First-principles data

| crystal | symmetry | system | theory | remark | result |
|---|---|---|---|---|---|
| H₂CdSnO₄ | Pm | - | DFT (PBEsol) | - | cell volume per atom 10.0 Å3/atom |
| antifluorite dimagnesium carbide | - | - | r2SCAN+D4 | doubtful | hole eff. mass (directional harmonic avg.) 0.387 m₀ |
| indium gallium phosphide (In₂GaP₃) | P3m1 | +2% biaxial strain in the (0001) plane | GFN1-xTB (tight binding) | - | strain energy 7.602 meV atom⁻¹; mean in-plane normal stress in the tension-positive convention 2.400 GPa |
| TaNbO4 | Pmn21 | - | DFT-LDA | - | average DOS within approximately ±0.4 eV of the Fermi level 0.415 states/eV per atom |